DFT results

* Ni7Au (Fm-3m), Zn substituting for Au, 1 in 4: GGA-PBEsol (remark: doubtful) spin polarisation near the Fermi level -57.18 %, net spin moment of the cell 14.54 μB
* TiGeSi (001) (C2/c, #15), 10.8 Å slab: DFT-LDA work function 4.18 eV
* TiTaSi4 (110) (F222, #22), 8.2 Å slab: SevenNet-l3i5 (machine-learned potential) surface energy 2.29 J/m2
* cerussite (PbCO3) (Pnma), (010) surface, 5.2 Å film: SCAN ionization potential 6.98 eV